Calculated properties

formula, system, theory, remark, electric quadrupole coupling constant C_Q of the O-17 nucleus [MHz]
amorphous In-Zn oxide (In:Zn = 1:3), "O atom (bonded to 2 In and 2 Zn; 2.64 Å from the defect) at interstitial H (charge -1; as H on metal; nearest metals Zn at 1.7 Å, In at 1.9 Å, Zn at 2.2 Å, In at 2.5 Å and Zn at 2.9 Å)", LAK on r2SCAN geometries, such values missed their lab check; a learned potential made the glass; usually not the lowest form at this charge, -2.32